With optB88-vdW on rev-vdW-DF2 geometries, we obtain for an ordered monolayer of the alkyne C10H18 (R-C≡CH → RCC* + ½ H2, R = octyl) on bare Co(0001) surface (coverage 5.44 molecules nm⁻², 2 per surface cell) (remark: not checked against measurements; uncertain by about 0.2 μB) a FM slab spin moment difference, coated minus uncoated of -1.7 μB per molecule.